Simulation summary

gaseous Co(SiH2Cl)Cl / PW6B95-D3(BJ)//ωB97X-D3(BJ) / energy of the doublet relative to the quartet 21.4 kJ/mol